Simulation summary

Q: What does DFT (r2SCAN) give for a N-on-C substitution (N(C)) in B1 TiC (1 in 16)?
A: The substitution energy is -2.31 eV.

Task: estimate the HSE06@PBE result for the (11-20) surface plane of ordered Hg0.5Zn0.5S (#156) (3.9 Å film).
Answer: calculated band gap 3.24 eV

Q: What does DFT (PBEsol) give for ordered W0.5Mo0.5Si2 (#3)?
A: The lattice constant a is 6.592 Å, the lattice constant b is 4.582 Å and the lattice constant c is 7.935 Å.

Q: What does PBE+D3(BJ) give for a sheet of Pt2STe (R3m) (1 layer) (remark: doubtful)?
A: The work function is 4.59 eV.

Task: estimate the DFT (LDA) result for the (10-10) surface of CuO (P63mc) (8.1 Å film).
Answer: mean distance to the nearest neighbour 1.853 Å, distance between the film's outermost nuclei 6.249 Å and shortest distance between two atoms 1.802 Å

Task: estimate the PET-OMat-S (machine-learned potential) result for the (010) surface plane of TiVO4 (#65) (9.8 Å film).
Answer: surface energy 0.58 J/m²

Q: What does RPBE give for the (001) surface plane of CoCu5 (#10) (12.4 Å film)?
A: The density of states within about 0.2 eV of the Fermi level is 0.694 states/eV per atom, the spin polarisation near the Fermi level is -51.54 % and the largest spin moment on one atom is 1.452 μB.

Q: What does DFT (PBEsol) give for In3Al2GaZn3O12 (#8)?
A: The formation energy is -2.00 eV per atom.

Task: estimate the DFT (PBEsol) result for Ca4OF6 (#137) (remark: doubtful).
Answer: hole mass (harmonic mean over directions) 9.181 m_e

Task: estimate the r2SCAN+rVV10+SOC result for the (111) surface plane of fluorite-type SrCl2 (#225) (12.0 Å film).
Answer: ionization energy 7.58 eV

Task: estimate the PBE+D3(BJ) result for a sheet of MgZnBr4 (P2/m) (1 layer).
Answer: hole mass (harmonic mean over directions) 0.819 m_e

Q: What does DFT (PBE) give for a S-on-As substitution (S(As)) in CuPt-type GaAs0.5Sb0.5 (1 in 7)?
A: The substitution energy is 0.20 eV.

Task: estimate the HSE06@PBE result for the (11-20) surface of InGaP2 (P3m1) (4.0 Å film).
Answer: calculated band gap 2.63 eV
Experiment gives bulk InGaP2 (phase not stated) a band gap of 1.86 eV (lattice-matched to GaAs; varies with ordering).

Q: What does PBE+D3(BJ) give for a 2D sheet of CdI2 (#160) (1 layer)?
A: The cleavage energy is 0.21 J/m².

Q: What does DFT (r2SCAN) give for a neutral Cd vacancy in H2CdGeO4 (Pm) (32-atom cell, from the pure elements) (remark: doubtful: it includes the strain energy of another functional's geometry)?
A: The formation energy is 5.13 eV.

Q: What does DFT (PBE) give for the (100) surface of chalcostibite CuSbS2 (Pnma) (9.2 Å film)?
A: The ionization energy is 4.52 eV.
In experiments on CuSbS2 (Pnma), the ionisation energy is 4.98 eV (XPS).

Q: What does DFT (PBE) give for the (010) surface plane of Ca2PbO4 (#55) (19.8 Å film)?
A: The ionization energy is 5.12 eV.

Q: What does PET-OMat-S (machine-learned potential) give for HfWO4 (#65) (remark: doubtful: it relaxed to a cell whose proportions differ from the given one's by over 8%; without LO-TO splitting)?
A: The highest zone-center phonon is 738 cm⁻¹.

Task: estimate the DFT (PBEsol) result for ordered TiGe0.5Si1.5 (#13).
Answer: lattice constant a 4.819 Å, lattice constant b 8.283 Å, lattice constant c 4.919 Å, density 4.904 g/cm³, mean distance to the nearest neighbour 2.546 Å and β of the conventional cell 119.4 °

Task: estimate the DFT (PBE) result for a (10-10) film of WN (about 8 Å thick, with Ga for the outermost W).
Answer: work function 5.84 eV

Q: What does PBE+D3(BJ) give for a 2D sheet of Bi2Te2Se (#166) (1 layer)?
A: The cleavage energy is 0.44 J/m².

Task: estimate the DFT (LDA) result for ordered Hf0.5Zr0.5O2 (#50) (remark: doubtful: it includes the strain energy of another functional's geometry).
Answer: formation energy -3.93 eV per atom

Task: estimate the DFT (r2SCAN) result for a Ga-on-Si substitution (Ga(Si)) in Co2CrSi (#225) (1 in 8) (remark: doubtful: the average over energy may be far from the value at the Fermi level itself, and can even change the other way).
Answer: spin polarisation near the Fermi level 96.17 %

Q: What does PBEsol+D3 give for a neutral O interstitial in beta-Ge3N4 (P63/m) (28-atom cell, Ge-rich) (remark: doubtful: it includes the strain energy of another functional's geometry)?
A: The formation energy is 0.78 eV.